Simulation summary

PBEsol+D3(BJ) predicts that Ba4As2S (Fd-3m) has a formation energy per atom of -1.40 eV atom⁻¹. GGA-PBEsol predicts that ScGaO3 (C2/c) has a formation energy per atom of -2.80 eV atom⁻¹. r2SCAN meta-GGA predicts that molybdenum diphosphide (Cmc2₁, No. 36) (+1.5% uniaxial deformation along [100]) has an atomic volume of 14.9 Å3/atom. GGA-PBEsol gives Mg₃SnPb₂As₃Sb₃ (Cm, No. 8) (fixed Cd₃SnPb₂As₃Sb₃ cell) an isotropic shear modulus μ (Hill approximation) of 12.57 GPa, a polycrystalline Young's modulus (Hill) of 33.66 GPa, a Poisson's ratio (Voigt–Reuss–Hill average) of 0.339, an isotropic aggregate VP of 3.144 km/s, a polycrystalline transverse sound velocity of 1.553 km/s and a Debye temperature from elastic constants of 163.9 K.